Calculated properties

Crystal; Symmetry; Case; Functional; Remark; Result
(101) face of alpha-cristobalite SiO2 carrying 4.9 hydroxyls per square nanometre as single silanols; -; "C atom (in C8H12HfNO2; bonded to 3 H and N; one of 2 alike) of the adsorbed product of the step O-Hf(C5H5)(NMe2)2* + HCOOH → O-Hf(C5H5)(NMe2)(O2CH)* + HNMe2 (earlier: HfCp(NMe2)3 binds at O-H and loses NMe2 as HNMe2), at a coverage of 0.61/nm²"; r2SCAN ΔSCF on r2SCAN+rVV10 geometries; "not checked against measurements; the product may have lower forms"; "ΔE_B(C 1s) relative to C bound to one N and 3 H in gaseous (C5H5)Hf[N(CH3)2]3 0.13 eV; initial-state C 1s CLS (ref.: C bonded to 3 H and N in gas-phase HfCp(NMe2)3) 0.54 eV; final-state contribution to the C 1s core-level shift relative to C bonded to 3 H and N in gas-phase HfCp(NMe2)3 -0.41 eV"
bare monoclinic HfO2(-111); -; "C atom (bonded to O and Mo; one of 5 alike) of intact adsorbed Mo(CO)6, coverage 0.76 per nm²"; r2SCAN ΔSCF on r2SCAN+rVV10 geometries; not checked against measurements; "core-level C 1s binding-energy shift (relative to C bonded to O and Mo in gaseous hexacarbonylmolybdenum) -1.46 eV; initial-state part of the C 1s shift (relative to C bonded to O and Mo in gaseous hexacarbonylmolybdenum) -0.49 eV; final-state (screening) part of the C 1s shift (relative to C bonded to O and Mo in gaseous hexacarbonylmolybdenum) -0.97 eV"
2×1-reconstructed Si(100) slab with both atoms of every dimer singly H-terminated; -; "C atom (in C6H18N3Zr; bonded to 3 H and N; one of 6 alike) of the adsorbed product of the step Si-H* + Zr(NMe2)4 → Si-Zr(NMe2)3* + HNMe2, at a coverage of 0.85/nm²"; PBEsol ΔSCF on r2SCAN+rVV10 geometries; "not checked against measurements; the product may have lower forms"; ΔBE(C 1s) relative to C bound to 3 H and N in Zr(NMe2)4(g) -0.03 eV
bare a-InGaZnO4; -; "C atom (bonded to O and Co; C-O 1.16 Å, C-Co 1.72 Å) of intact adsorbed dicobalt hexacarbonyl tert-butylacetylene, at a coverage of 0.86/nm²"; PBEsol ΔSCF on r2SCAN+rVV10 geometries; "not checked against measurements; one small patch, and a learned potential made the glass; less sure, as electrons probably drifted into a level that the hole pulls down"; core-level C 1s binding-energy shift (relative to C bonded to O and Co in gaseous CCTBA) -0.19 eV
bare α-Al2O3(0001); -; "C atom (in C9H24HfN3; bonded to 2 H, N and C; C-N 1.46 Å, C-C 1.52 Å) of the adsorbed product of the step Hf(NEtMe)4 → Hf(NEtMe)3* + NEtMe*, coverage 0.73 per nm²"; PBEsol ΔSCF on r2SCAN+rVV10 geometries; "not checked against measurements; the product may have lower forms"; XPS chemical shift of C 1s vs. C bonded to 2 H, N and C in Hf(NEtMe)4(g) -0.82 eV
bare TiN (100) substrate; -; C atom (bonded to 3 H and C) of intact adsorbed BuNH2, at a coverage of 0.86/nm²; RPBE ΔSCF on r2SCAN+rVV10 geometries; "not checked against measurements; the hole is probably overscreened in this small cell"; core-level C 1s binding-energy shift (relative to C bonded to 3 H and C in gaseous BuNH2, after adding the adsorbate-free surface's work function) -1.70 eV
p(2×2)-O/Ir(111) (0.25 ML, fcc hollow); -; C atom (bonded to H and 2 C, and to O of the surface) of intact adsorbed aniline, at a coverage of 0.98/nm²; PBEsol ΔSCF on r2SCAN+rVV10 geometries; "not checked against measurements; a bond of the surface opens"; C 1s binding energy shift vs. gaseous aniline (reference C bonded to H and 2 C, bond lengths to non-H atoms 1.39 and 1.39 Å) after adding the work function of the surface without the adsorbate 1.31 eV
4H-SiC; P6_3mc; Nb-on-Si substitution, 4H polytype, charge +1, on the Si site with 4 C at 1.88 to 1.89 Å, atom: C with 4 Si at 1.90 to 1.93 Å, 3.0 Å from the defect; HSE06 ΔSCF on r2SCAN geometries; such values missed their lab check; "ΔE_B(C 1s) relative to the same site in the perfect lattice 0.60 eV; C 1s core-level binding energy shift relative to the average over C sites in the perfect crystal 0.63 eV"
β-Si3N4; P6_3/m; H–C defect pair (H_i–C_Si), charge +1, atom: C with 3 N at 1.37 to 1.41 Å, part of the defect; HSE06 ΔSCF on r2SCAN geometries; such values missed their lab check; C 1s core-level binding energy shift relative to substitutional C on the Si site in charge state 0 0.25 eV
uncovered (110) face of tungsten; -; "C atom (in C2H6N; bonded to 3 H and N; one of 2 alike) of the adsorbed product of the step Hf(NMe2)4 → Hf(NMe2)3* + NMe2*, at a coverage of 0.88/nm²"; RPBE ΔSCF on r2SCAN+rVV10 geometries; "not checked against measurements; the product may have lower forms"; binding-energy shift ΔE_B of the C 1s level from that of C bound to 3 H and N in gaseous Hf[N(CH3)2]4 after addition of the adsorbate-free surface's work function φ -0.92 eV
(0001) face of ruthenium with 25% of its hcp hollows filled by oxygen in a 2×2 superstructure; -; "C atom (bonded to 3 H and C; one of 3 alike) of intact adsorbed AlEt3, at a coverage of 0.99/nm²"; PBEsol ΔSCF on r2SCAN+rVV10 geometries; not checked against measurements; core-level C 1s binding-energy shift (relative to C bonded to 3 H and C in gaseous AlEt3, after adding the adsorbate-free surface's work function) -1.23 eV
Mo(110)-(2×1)-O (θ = 1/2, 3-fold hollow sites); -; "C atom (bonded to 2 H and 2 C; C-C 1.51 to 1.52 Å) of intact adsorbed BuSH, at a coverage of 0.89/nm²"; PBEsol ΔSCF on r2SCAN+rVV10 geometries; "not checked against measurements; at best metastable, as a reacted form is lower"; core-level C 1s binding-energy shift (relative to C bonded to 2 H and 2 C in gaseous BuSH, 1.52 and 1.53 Å from its heavy neighbours, after adding the adsorbate-free surface's work function) -0.85 eV